First-principles data

Crystal  Symmetry  Functional  Cell volume per atom [Å3/atom]
trigonal GeSiTa  P3₂12  PBEsol  15.1